DFT results

Q: What does HSEsol give for Y7MoNi8Bi8 in F-43m?
A: The net magnetic moment is 0.12 μB/atom.

Task: estimate the r2SCAN+rVV10 result for La4Ru2Cl in R-3m.
Answer: net magnetic moment 0.00 μB/atom

Q: What does r2SCAN give for HfMoN2 in Pnma?
A: The net magnetic moment is 0.00 μB/atom.

Task: estimate the r2SCAN result for CaLa2O2 in I4/mmm.
Answer: net magnetic moment 0.23 μB/atom

Q: What does r2SCAN give for Ni2Pt7 in P-31m?
A: The net magnetic moment is 0.00 μB/atom.

Task: estimate the r2SCANh result for Cd2Zn2Te3Se in C2.
Answer: net magnetic moment 0.00 μB/atom

Task: estimate the r2SCAN+rVV10 result for NiAsS3 in C2/m.
Answer: net magnetic moment 0.00 μB/atom

Task: estimate the optB86b-vdW result for alpha-platinum dioxide in P-3m1.
Answer: net magnetic moment 0.00 μB/atom

Task: estimate the r2SCAN result for bismuthyl nitrate in Aem2.
Answer: net magnetic moment 0.00 μB/atom

Task: estimate the PBEsol result for ZrNb2C3 in Immm.
Answer: net magnetic moment 0.00 μB/atom

Task: estimate the r2SCAN result for MnZr7O16 in P1 (remark: the magnetic order is undecided).
Answer: net magnetic moment 0.12 μB/atom

Task: estimate the r2SCAN result for CuIn3Se5 in Fdd2.
Answer: net magnetic moment 0.00 μB/atom